crystal, symmetry, theory, remark, calculated Eg [eV]
Cs₄Te₃SeS₂, No. 2, r²SCAN+rVV10, -, 1.20
Pb₃BiAuS₅, No. 8, DFT-HSE06, -, 0.52
Sb₂TeSe₂, No. 166, HSE06+D3, -, 0.43
Sc5GaS4, I4/m, DFT-r2SCAN, -, 0.00
Er2CoB6, P4/mbm, DFT-r2SCAN, 4f levels left out, 0.00
LaYW₂N₆, No. 7, r²SCANh, -, 1.95
LiMgScWN₄, No. 7, DFT-HSE06, -, 3.23
Ag₅NiCo₃MnO₁₀, No. 5, r²SCAN+U, -, 1.26
La₂ThGeNb₂O₁₂, No. 15, DFT-r2SCAN, -, 4.17
Li₂ZnZrSb₈O₁₆, No. 21, r²SCAN+rVV10, -, 2.73
Sn4As3Te, R-3m, rev-vdW-DF2, -, 0.00
Be₂Ge₃O₈, No. 31, DFT-HSE06, -, 4.04
Al2Si, P63/mmc, DFT-r2SCAN, -, 0.00
KBaHfNbO6, F-43m, DD-r²SCANH with spin-orbit coupling, -, 4.58
BaCd(O₂)₂, No. 14, r²SCANh, -, 2.95
C₁₆H₂₀B₂N₂, No. 2, DFT-HSE06, -, 2.51